- MoNb2ZrN4 (P-3m1, trigonal): PET-OMAD-S (machine-learned potential) energy of formation -1.10 eV/atom
- NiCoMn (P3m1, trigonal): MACE-MPA-0 (machine-learned potential) energy of formation 0.09 eV/atom
- Al6Sb5As (Pm): GGA-PBE (remark: doubtful: it includes the strain energy of another functional's geometry) energy of formation -0.22 eV/atom
- Sn2Ag3Pd3 (R-3m, rhombohedral): GGA-PBE energy of formation -0.24 eV/atom
- ordered Hf0.5Zr0.5S2 (P2/m, monoclinic): SCAN (remark: doubtful: it includes the strain energy of another functional's geometry) energy of formation -1.82 eV/atom
- ordered HfGe0.5Si0.5O4 (Pmmm, orthorhombic): LDA (remark: doubtful: it includes the strain energy of another functional's geometry) energy of formation -3.05 eV/atom
- InSc2Y3N6 (P3m1, trigonal): GGA-PBEsol energy of formation -1.54 eV/atom
- Mg3AsH3 (Pm-3m): GGA-PBEsol energy of formation -0.05 eV/atom
- CoAuCu2Sn4 (P3m1): PET-OMat-S (machine-learned potential) energy of formation -0.07 eV/atom
- ordered Si0.125Ge0.875 (Amm2, orthorhombic): PET-MAD-S 1.6 (machine-learned potential) energy of formation 0.00 eV/atom
- MoSiC2 (P3m1), P3m1 order with 38% unlike pairs: GGA-PBE energy of formation 0.23 eV/atom
- BiZnHgI (P3m1, trigonal): PBE+D3(BJ) energy of formation -0.11 eV/atom
- PbHgF6 (P4/mmm, tetragonal): PBE+D3(BJ) energy of formation -1.63 eV/atom
- NbTaAsN (Pc, monoclinic): PET-OMat-S (machine-learned potential) energy of formation -0.53 eV/atom
- MoCaSr2O6 (Fm-3m, cubic): GGA-PBEsol energy of formation -2.73 eV/atom
- Ti2NbHfO8 (Cm, monoclinic): SevenNet-l3i5 (machine-learned potential) energy of formation -3.01 eV/atom
- Li4Ga4SSe7 (P3m1): PBE+D3(BJ) energy of formation -0.55 eV/atom
- Sn4Cu9Ag3 (Pm, monoclinic): r2SCAN+D3(BJ) (remark: doubtful: it includes the strain energy of another functional's geometry) energy of formation 0.07 eV/atom
- ordered GeZr0.5Hf0.5O3 (P4/mmm, tetragonal): SevenNet-0 (machine-learned potential) energy of formation -2.07 eV/atom
- Ni2AuSn (Fm-3m): GGA-PBE energy of formation -0.04 eV/atom
- Cr3MnGaIn (P4mm): GGA-PBE energy of formation 0.12 eV/atom
- AlFeBi2S6 (R3, rhombohedral): BLYP (remark: doubtful: it includes the strain energy of another functional's geometry) energy of formation -0.36 eV/atom
- Ta2HfC3 (Cmcm, orthorhombic): GGA-PBE (remark: doubtful: it includes the strain energy of another functional's geometry) energy of formation -0.80 eV/atom
- ordered Ge2.5Si1.5C (Cm, monoclinic): PET-OMat-S (machine-learned potential) energy of formation 0.34 eV/atom